Simulation summary

Na2CuZnF6 (P2_1/c) | HSE06 | largest sphere-integrated Cu moment magnitude: 0.83 μB
TlCuMnCl5 (C2/c) | HSE06 | largest sphere-integrated Mn moment magnitude: 4.41 μB | largest sphere-integrated Cu moment magnitude: 0.65 μB
Fe3(P2O7)2 (P2_1/c) | HSE06 | largest sphere-integrated Fe moment magnitude: 4.03 μB
CsCr2SnO8 (C2/m) | HSE06 | largest sphere-integrated Cr moment magnitude: 0.45 μB